Calculated properties

Compound, System, Method, Remark, min E_seg vs. interstitial solute in bulk Mo (E_seg < 0: segregation favored) [eV]
C solute at the Mo(110)∥BLG coincidence-lattice interface, "area per solute 1.12 nm², commensurate at 16:22 surface cells, twist angle of 6.2°, in-plane strains of -0.1% and -2.6% in the graphene", RPBE+D4, "not checked against measurements; an idealized interface, with no sites tried inside the graphene; its dispersion energy is unsure; its electronic state is unsure", -1.43